Calculated properties

Calculations on a film of AlF₃(011̄2) on AlGaN₂(010) [wurtzite (10-10)] with r2SCAN+rVV10 yield a work of separation (WoS) of 0.954 J m-2, a shortest nearest-neighbor distance across the interface of 1.90 Å and an interfacial dipole shift of 2.03 eV.
Calculations on a film of PbS(110) on GdGaO₃(100) with r2SCAN+rVV10 yield a work of separation (WoS) of 0.749 J m-2, a shortest nearest-neighbor distance across the interface of 2.42 Å and an interfacial dipole shift of -0.0544 eV.
Calculations on a film of Sn(100) on Ti₃InN(110) with r2SCAN+rVV10 yield a work of separation (WoS) of 3.10 J m-2, a shortest nearest-neighbor distance across the interface of 2.79 Å and a Φ(Sn) − Φ(Ti₃InN) of 0.590 eV.
With r2SCAN+rVV10, we obtain for I4/mcm V5Si3(110) on I4/mmm WSi2(001) a work of separation (WoS) of 4.63 J m-2, a shortest nearest-neighbor distance across the interface of 2.40 Å and a Φ(V₅Si₃) − Φ(WSi₂) of -0.376 eV.
Calculations on a film of BAs(110) on Ge(110), coincidence cell 2 with r2SCAN+rVV10 yield a work of separation (WoS) of 1.99 J m-2, a shortest nearest-neighbor distance across the interface of 2.03 Å and an interfacial dipole shift of 0.402 eV.
With r2SCAN+rVV10, we obtain for a film of TiW(100) [bcc (100)] on Y₄C₅(010) a work of separation (WoS) of 3.83 J m-2, a shortest nearest-neighbor distance across the interface of 1.98 Å and a Φ(TiW) − Φ(Y₄C₅) of 1.01 eV.
With r2SCAN+rVV10, we obtain for a film of CaSe(100) on cubic HfO₂(111) a work of separation (WoS) of 0.682 J m-2, a shortest nearest-neighbor distance across the interface of 2.37 Å and an interfacial dipole shift of -0.440 eV.
Calculations on a film of Au(100) on KF(100) with r2SCAN+rVV10 (remark: this method failed a lab check: work of separation) yield a work of separation (WoS) of 0.365 J m-2.
Calculations on a film of YZn(100) on CaO(100), coincidence cell 2 with r2SCAN+rVV10 (remark: this method failed a lab check: work of separation) yield a work of separation (WoS) of 1.58 J m-2.
Calculations on P21/c MoO2(100) on Fm-3m Cu(111), fit 3 with r2SCAN+rVV10 yield a work of separation (WoS) of 1.45 J m-2, a shortest nearest-neighbor distance across the interface of 1.95 Å and a Φ(MoO₂) − Φ(Cu) of -0.541 eV.
With r2SCAN+rVV10, we obtain for a film of Al(110) on MgSiN₂(010), coincidence cell 4 (remark: this method failed a lab check: work of separation) a work of separation (WoS) of 1.73 J m-2.
Calculations on a film of VIr₃(100) on TiN(100) with r2SCAN+rVV10 yield a work of separation (WoS) of 3.02 J m-2, a shortest nearest-neighbor distance across the interface of 2.08 Å and a Φ(VIr₃) − Φ(TiN) of 2.45 eV.
Calculations on a film of Cu(100) on monoclinic Al₂O₃(100) with r2SCAN+rVV10 (remark: this method failed a lab check: work of separation) yield a work of separation (WoS) of 0.624 J m-2.
With r2SCAN+rVV10, we obtain for Fm-3m PbSe(100) on R-3m CuCrO2(1-102) a work of separation (WoS) of 0.795 J m-2, a shortest nearest-neighbor distance across the interface of 2.75 Å and an interfacial dipole shift of -0.363 eV.
Calculations on a film of Sn(110) on La₂Hf₂O₇(110), coincidence cell 2 with r2SCAN+rVV10 (remark: this method failed a lab check: work of separation) yield a work of separation (WoS) of 0.687 J m-2.
With r2SCAN+rVV10, we obtain for I4/mmm SnF4(001) on Fddd Sc2Te3(001) a work of separation (WoS) of 0.565 J m-2, a shortest nearest-neighbor distance across the interface of 2.04 Å and an interfacial dipole shift of 2.05 eV.
Calculations on a film of Mg₂Si(110) on GeS(001) with r2SCAN+rVV10 yield a work of separation (WoS) of 0.687 J m-2, a shortest nearest-neighbor distance across the interface of 2.33 Å and an interfacial dipole shift of 0.152 eV.
Calculations on a film of perovskite CaSnO₃(001) on SnO₂(100) with r2SCAN+rVV10 yield a work of separation (WoS) of 2.22 J m-2, a shortest nearest-neighbor distance across the interface of 2.03 Å and an interfacial dipole shift of -2.11 eV.
Calculations on a film of RbHoSe₂(101̄4) on CuBSe₂(101) with r2SCAN+rVV10 yield a work of separation (WoS) of 0.724 J m-2, a shortest nearest-neighbor distance across the interface of 2.34 Å and an interfacial dipole shift of -1.30 eV.
Calculations on I41/amd HfSiO4(101) on Pa-3 MgSe2(110) with r2SCAN+rVV10 yield a work of separation (WoS) of 1.28 J m-2, a shortest nearest-neighbor distance across the interface of 1.96 Å and an interfacial dipole shift of -2.61 eV.
With r2SCAN+rVV10, we obtain for a film of Ir(111) on AlAsO₄(0001) (remark: this method failed a lab check: work of separation) a work of separation (WoS) of 1.08 J m-2.
With r2SCAN+rVV10, we obtain for a film of SrSn(001) on CuCl(110) (remark: this method failed a lab check: work of separation) a work of separation (WoS) of 1.37 J m-2.
Calculations on a film of MgO(100) on InGaP₂(100) [zincblende (110)] with r2SCAN+rVV10 yield a work of separation (WoS) of 0.424 J m-2, a shortest nearest-neighbor distance across the interface of 2.31 Å and an interfacial dipole shift of -1.13 eV.
With r2SCAN+rVV10, we obtain for a film of NbGe₂(0001) on TaGe₂(0001), coincidence cell 3 a work of separation (WoS) of 4.02 J m-2, a shortest nearest-neighbor distance across the interface of 2.63 Å and a Φ(NbGe₂) − Φ(TaGe₂) of -0.198 eV.